## HfCp2Cl2 adsorbed on amorphous SiO2 with 2.1 OSiMe3 and 2.1 OH per nm², coverage 0.69 per nm², intact
RPBE-D3//r2SCAN+rVV10 results
remark: not checked against measurements; one small patch, and a learned potential made the glass; the surface is metastable, as it has a lower form
energy of adsorption, negative when adsorption is favorable: -0.86 eV

## diamond cubic Si (space group Fd-3m), pair made of a substitutional N dopant and a substitutional Pt dopant (N_Si–Pt_Si), charge 0, spin 1/2, about C1 symmetry, nucleus: Si with 4 Si at 2.35 to 2.37 Å, 3.83 Å from the atom with the most spin
r2SCAN on HSE06 geometries results
remark: this charge is never the stable one; the isotropic part lacks core polarization
²⁹Si a_iso: -41.2 MHz
A_dip(²⁹Si) (A∥ = A_iso + 2A_dip): -4.30 MHz

## AlH3(N(CH3)3)/IrAl(110) (Al/Ir termination)
detailed balance with unit sticking on optB88-vdW//rev-vdW-DF2 results
remark: the same calculation in rev-vdW-DF2 missed its lab check on binding energies
lg(k_des/s⁻¹) at T = 200 °C: -19.3
lg(k_des/s⁻¹) at T = 300 °C: -13.0
lg(k_des/s⁻¹) at T = 400 °C: -8.6

## InGaZnO4 (amorphous, quench rate = 3 K/ps), O atom (bonded to 2 In and 1 Ga at 1.81 to 2.20 Å), sample 4, generated by quenching, no defect introduced
r²SCAN results
remark: such values missed their lab check; a learned potential made the glass
¹⁷O QCC (C_Q): 3.60 MHz
η_Q: 0.67

## monoclinic HfO2, V_Hf, defects of charge -4 at 1 x 10^20 /cm^3, no scattering by free electrons or holes, axis convention c > b > a
r2SCAN + T-matrix and Boltzmann transport results
remark: this method missed its lab check on dopants that give free carriers; the defect's scattering is probably a little low; the change in the bonds probably reaches beyond the atoms calculated; the host's anharmonic force constants fit less well than usual; a lower structure may have been missed; this charge state may not be the stable one
κ_L along a at 300 K: 8.30 W/m-K
phonon thermal conductivity in the b direction at 300 K: 9.30 W/m-K
lattice thermal conductivity κ_L along c* at 300 K: 7.32 W/m-K

## B1 MgO, pair made of B substituting for Mg and F substituting for O (B_Mg–F_O), charge +1, Cs symmetry, local vibrational mode: the highest of 3, mainly a stretch of O-B
HSE06 at r2SCAN's lattice results
remark: its lab check passed, but had no case like this
ω_harm: 831 cm^-1

## S adsorbed on clean Al(110), coverage 1.1 nm⁻², surface unit cell of 0.90 nm²
r2SCAN+rVV10 results
remark: this method missed its lab check on level shifts
surface work function: 4.54 eV
ΔWF vs. unmodified surface: 0.36 eV

## gaseous AlH(OSiH3), name: hydrido(siloxo)aluminium
ωB97M-V//ωB97X-D3(BJ) results
remark: not checked against measurements
vertical ionization energy: 7.81 eV
adiabatic ionization potential: 6.87 eV
vertical electron affinity (VEA): 0.97 eV
adiabatic EA: 1.41 eV
negative-ion vertical detachment energy: 1.89 eV